First-principles data

Calculations on N₂H₄ on OH/H-terminated Ge(100)-(2×1), one of each per dimer, with the OH groups all on one side of the dimer row (coverage 0.78 per nm², intact) with ωB97M-V//r2SCAN+rVV10 (remark: not checked against measurements) yield an adsorption energy (negative if bound) of -0.79 eV.

With transition-state theory on r2SCAN+rVV10, we obtain for a single Bi adatom at a close-packed step of Ag(100) (remark: this method missed its lab check on barriers; the prefactor is assumed, and may be tenfold off) a rate per path of descending the step by exchange (25 °C) of 3000 s⁻¹, a rate per path of descending the step by exchange (100 °C) of 170000 s⁻¹, a rate per path of descending the step by exchange (250 °C) of 1.7e+07 s⁻¹ and a rate per path of descending the step by exchange (400 °C) of 2.2e+08 s⁻¹.

Calculations on Ru (space group Fm3̄m) (in biaxial tension in (111), equal strains in the plane, free along its normal) with DFT-r2SCAN (remark: run without spin, though a magnetic state lies lower at the highest stress) yield a strain energy (at 0.8% biaxial strain) of 3.8 meV/atom and a strain energy (at 2% biaxial strain) of 23.5 meV/atom.

Calculations on an oxygen self-interstitial adjacent to interstitial hydrogen (Oᵢ–Hᵢ) in bixbyite In₂O₃ (net spin 1 μB at charge 0 and 0 μB at charge -1) with DFT-HSE06 (remark: one charge is never the lowest (negative U); the host also self-traps holes; such energies were too low in their lab check) yield a vertical emission energy if radiative (hole capture at charge -1) of 0.49 eV.

Calculations on an O atom (bonded to 2 In, 1 Ga and 1 Zn at 1.95 to 2.34 Å) in amorphous InGaZnO_x (In/Ga/Zn molar ratio 2/3/1) (defect-free, quenched sample 7) with DFT-r2SCAN (remark: such values missed their lab check; a learned potential made the glass) yield a quadrupole coupling C_Q of ¹⁷O of 2.81 MHz and a field-gradient asymmetry η of 0.62.

Calculations on the reaction CO2* → CO* + O* on Si-terminated tetragonal MoSi2(112) precovered with 9.7 CO per nm² (1.24 nm² cell) with rev-vdW-DF2 (remark: this method missed its lab check on clean surfaces' barriers; the layer has a lower arrangement that the search missed; the surface itself rearranges; the layer rearranges into a higher form than its reference, and a lower one may exist; may include a further rebuilding of the surface; the top lies below the separated reactants or products) yield an energy of the transition state relative to the gas-phase reactant of 0.17 eV and an energy of the transition state less that on the clean surface, both relative to the gas of 0.32 eV.

Calculations on an isolated [110] nanowire with a diameter of 0.99 nm, made of Os₂Al₃ intermetallic (space group I4/mmm) (25 atoms per repeat, as Al15Os10, 300 K, current along the wire) with RPBE on rescaled r2SCAN geometries (remark: not checked against measurements; partly reconstructed from the ideal cut; functionals differ widely on its moments) yield a ballistic conductance of 3.44 G₀, a ballistic conductance per cross-sectional area of 0.334 ×10¹⁵ S/m², a ratio to the bulk's ballistic conductance per area of 0.600 and a ratio to the bulk's conductivity (at the same constant relaxation time) of 0.230.

With rev-vdW-DF2, we obtain for an ordered monolayer of the silanetriol C6H3F5O3Si (O-H* + R-Si(OH)3 → O-Si(OH)2R* + H2O, R = pentafluorophenyl) on β-Si₃N₄(0001) surface bearing 6.0 OH and 6.0 NH per square nanometer (4 molecules per nm², 2 per cell) (remark: the silanes aren't cross-linked) a mean number of bonds to the surface of 1 per molecule and a mean bond length from the molecule's Si to the surface's O of 1.64 Å.

With rev-vdW-DF2, we obtain for the band of the symmetric Mo-F stretch of F bonded to Mo (one mode per cell) at the reacting site before the step O-MoF5* + H2O → O-MoF4(OH)* + HF (earlier: MoF6 binds at O-H and loses F as HF) on hydroxylated monoclinic HfO2(-111), with 2.3 terminal OH and 2.3 bridging OH per nm² (1.3 nm² cell) (remark: such values missed their lab check in r2SCAN+rVV10; other bonds also changed, which the equation doesn't show) a harmonic wavenumber of 672 cm-1.

Calculations on a Zn atom (bonded to 4 O; 3.64 Å from the defect) at an O vacancy (charge 0; the missing O was bonded to 1 Ga and 2 Zn; nearest metals Zn at 1.3 Å, Ga at 1.6 Å, Zn at 2.2 Å, Zn at 3.4 Å and Ga at 3.4 Å) in amorphous GaZnO_x (Ga/Zn = 1/2) with HSE06 on r2SCAN geometries (remark: such values missed their lab check; a learned potential made the glass; the sign means little, as η is near 1) yield a quadrupole coupling C_Q of ⁶⁷Zn of 18.2 MHz.

Calculations on interstitial hydrogen adjacent to a gallium-on-arsenic antisite (Hᵢ–Ga(As)) in gallium arsenide (GaAs) (net spin 0 μB at charge +1 and 1 μB at charge 0) with DFT-HSE06 (remark: the spin is unsure) yield a mass-weighted displacement ΔQ between the charge states (+1/0) of 3.78 amu^½ Å and a largest displacement of an atom between the charge states (+1/0) of 0.30 Å.

With PW6B95-D3(BJ)//ωB97X-D3(BJ), we obtain for the gas-phase silylation MoCp2Cl2 + SiH4 → Mo(SiH3)CpCl2 + CpH (remark: not checked against measurements; part of the path wasn't followed, so the barrier may be higher) an activation enthalpy at 298 K (from separated reactants, singlet path) of 195.5 kJ/mol.

With DFT-r2SCAN, we obtain for an In atom (bonded to 6 O; to 5 O without the defect; 2.04 Å from the defect) at an O vacancy with one H 4.2 Å away (charge +1; as H on metal; the missing O was bonded to 3 In and 1 Zn; the metals nearest to the vacant site are In at 2.0 Å, In at 2.3 Å, In at 2.5 Å, Zn at 2.6 Å and Zn at 2.6 Å) in amorphous InZnO_x (In/Zn = 1/1) (remark: such values missed their lab check, which had only other elements; a learned potential made the glass) a quadrupole coupling C_Q of ¹¹⁵In of -154 MHz and a field-gradient asymmetry η of 0.83.

With DD-r2SCAN, we obtain for substitutional tellurium adjacent to substitutional arsenic (Te(Si)–As(Si)) in Si (net spin 1 μB at charge +2 and 0 μB at charge +1) (remark: it has rearranged away from the named sites; the pair isn't bound at some charges; one vibration describes it poorly; such barriers missed their lab check, and real ones can be far lower) a classical capture barrier from the configuration-coordinate curves (hole capture at charge +1) of 0.07 eV and a Marcus capture barrier (hole capture at charge +1) of 0.05 eV.

With TASK on r2SCAN geometries, we obtain for SiGe (F-43m) with Be replacing 3.12% of the Si atoms (7.3×10²⁰ cm⁻³) (ordered alloy, periodic array of neutral dopants, at the undoped r2SCAN lattice, no spin-orbit coupling) (remark: not checked against measurements) a computed band gap of the undoped host of 1.105 eV.

With TASK, we obtain for N on Si's site with added H near the interface of pseudomorphic Si0.75Ge0.25 on Si(001) (0.3 Å into the Si0.75Ge0.25 from interface 1) (remark: one site in one model; shallow levels aren't counted; the passivant doesn't stay bonded at the defect) a stable charge across the gap of Si0.75Ge0.25 of 0.00 e.